DFT results

AM05 predicts that Pb substituting for Ge (site 3 of 3) in Y2Pt3AlGe4 (P-4m2) (1 in 16) (remark: doubtful: it includes the strain energy of another functional's geometry) has a substitutional energy of 1.8 eV.